Calculated properties

formula; space group; method; computed direct gap Eg,dir [eV]
C7H5Br2NO2; P-1; M05-2X; 6.498